Compound  Symmetry  Theory  Smallest distance between the centers of two waveguides for 450 nm light [nm]
cubic perovskite KO3Pa  -  MPB, on r²SCAN with the gap of HSE06  900
monoclinic BiO6Sr2Ta  C2/m, monoclinic  MPB, on r²SCAN with the gap of HSE06  615